First-principles data

Task: estimate the DFT-LDA result for Ca2TeF2 [P-3m1] (remark: doubtful).
Answer: reciprocal of the direction-averaged inverse hole effective mass 0.549 m_e

Task: estimate the DFT (r2SCAN) result for ZnGa2SnO6 [R3] (+2% uniaxial strain along [11-20]).
Answer: reciprocal of the direction-averaged inverse hole effective mass 1.972 m_e, energy relative to the unstrained structure 3.229 meV atom⁻¹ and uniaxial stress (tension positive) 4.865 GPa

Q: What does DFT (PBEsol) give for In2Ga3P4Sb [Cm]?
A: The reciprocal of the direction-averaged inverse hole effective mass is 0.121 m_e.

Q: What does r²SCAN+SOC give for NaLuTe2 [P63/mmc]?
A: The reciprocal of the direction-averaged inverse hole effective mass is 0.300 m_e.

Q: What does mBJ give for CaHfN2O8 [P-3]?
A: The reciprocal of the direction-averaged inverse hole effective mass is 2.177 m_e.

Q: What does DFT (r2SCAN) give for Bi6O8S [R-3]?
A: The reciprocal of the direction-averaged inverse hole effective mass is 1.679 m_e and the median optical transition energy E_med is 5.423 eV.

Task: estimate the optB86b-vdW result for C2H3N5O2 [P212121] (remark: doubtful).
Answer: reciprocal of the direction-averaged inverse hole effective mass 5.022 m_e

Task: estimate the hybrid DFT (HSE06) result for GdAgOS [P4/nmm].
Answer: reciprocal of the direction-averaged inverse hole effective mass 0.625 m_e, Voigt–Reuss–Hill shear modulus 35.71 GPa, VRH-averaged elastic modulus E 93.71 GPa, elastic modulus C11 164.2 GPa, elastic modulus C12 63.77 GPa and elastic modulus C13 51.12 GPa

Task: estimate the TASK result for NaLi2LuP2 [P-3m1].
Answer: reciprocal of the direction-averaged inverse hole effective mass 0.366 m_e

Q: What does vdW-DF give for CaSe2O5 [C2/c]?
A: The reciprocal of the direction-averaged inverse hole effective mass is 2.969 m_e.

Q: What does DFT (r2SCAN) give for CuNCO [Cm] (+3.6% uniaxial strain along [010], other dimensions held) (remark: doubtful)?
A: The reciprocal of the direction-averaged inverse hole effective mass is 3.489 m_e.

Q: What does hybrid DFT (HSE06) give for InAl3STe5 [Cm] (at 3 GPa) (remark: doubtful)?
A: The reciprocal of the direction-averaged inverse hole effective mass is 0.452 m_e.